Calculated properties

At the level of a mean-field microkinetic model on rev-vdW-DF2 (worse than guessing on published processes), thermal ALD of NiSi on Ni/Si-terminated NiSi(010) (axes b < a < c) from NiCp2, then Si3H8 (doses: 10 Pa for 2 s then 100 Pa for 10 s, with 5 s purges) (remark: this model missed its lab check; growth from the precursor alone may be false; the model has no sink for the precursor's carbon, so any that stays limits growth; no growth of NiSi, with solid SiC favoured; that may be false, as this functional puts deposition too far uphill) shows a net number of Ni atoms deposited per unit area per cycle at 100 °C of 0.0056 atoms/nm² and a net number of Si atoms deposited per unit area per cycle at 100 °C of 0.011 atoms/nm².
At the level of a mean-field microkinetic model on r2SCAN+rVV10//rev-vdW-DF2 (worse than guessing on published processes), Ni thermal ALD on the Ni(111) surface with Ni(acac)2 as the precursor and NH₃ as the co-reactant (doses: 10 Pa for 2 s then 100 Pa for 10 s, with 5 s purges, acac: acetylacetonate) (remark: this model missed its lab check; the model has no sink for the precursor's carbon, so any that stays limits growth; saturation is unsure, as dense layers rebuild the surface; no growth of Ni, with solid C favoured; that may be false, as this functional puts deposition too far uphill) shows a net number of Ni atoms deposited per unit area per cycle at 100 °C of 0.00 atoms/nm² and a net number of Ni atoms deposited per unit area per cycle at 200 °C of 0.00 atoms/nm².